In2YKCl6 in R3, V(Cl)^{0} defect (site 1 of 2), 30-atom cell
functional: PBEsol
total spin moment per cell: 1 μB
highest spin moment of any atom: 0.141 μB

SrAl2O4 in P63, N substituting for O (site 2 of 4), 1 in 24
functional: r2SCAN
total spin moment per cell: 1 μB
highest spin moment of any atom: 0.634 μB

CaH2CdO2Cl2 in P3m1, neutral H vacancy (site 2 of 2), 32-atom cell
functional: MGGAC
total spin moment per cell: 0.998 μB
highest spin moment of any atom: 0.770 μB

aluminum telluride in I41md, Si(Al) defect, 1 in 12
functional: BEEF-vdW
remark: doubtful
total spin moment per cell: 0.332 μB
highest spin moment of any atom: 0.047 μB